DFT results

Task: estimate the r2SCAN+rVV10 result for a (001)-oriented surface of intermetallic Co₂Cu (P2/m, #10) (18.2 Å thick film).
Answer: density of states within about 0.2 eV of the Fermi level 0.655 states/eV per atom, spin polarisation near the Fermi level -56.50 % and largest spin moment on one atom 1.967 μB

Task: estimate the BLYP result for Ta3Mo2 (Fmmm).
Answer: density of states within about 0.2 eV of the Fermi level 0.777 states/eV per atom

Task: estimate the AM05 result for a slab model of the (112̄0) surface of intermetallic SrGaAl (~11 Å thick, outermost Al replaced by In).
Answer: density of states within about 0.2 eV of the Fermi level 0.806 states/eV per atom

Task: estimate the revPBE result for a (112̄0)-oriented surface of intermetallic NbWMo (P3m1, #156) (11.2 Å thick film).
Answer: density of states within about 0.2 eV of the Fermi level 0.704 states/eV per atom

Q: What does r²SCAN give for a 2D sheet of 3R-Nb₂CS₂ (1-layer slab)?
A: The density of states within about 0.2 eV of the Fermi level is 0.301 states/eV per atom.

Task: estimate the GGA-PBEsol result for a (100)-oriented surface of orthorhombic TiNiSi (Pnma, #62) (12.2 Å thick film).
Answer: density of states within about 0.2 eV of the Fermi level 0.557 states/eV per atom

Q: What does PBEsol+U give for the (11-20) surface of TiO (P-6m2) (7.0 Å film)?
A: The density of states within about 0.2 eV of the Fermi level is 0.755 states/eV per atom.

Task: estimate the r²SCAN result for a slab model of the (001) surface of intermetallic NiAl₂ (thickness ≈ 12 Å, indexed as {001} in the underlying tetragonal cell).
Answer: density of states within about 0.2 eV of the Fermi level 0.444 states/eV per atom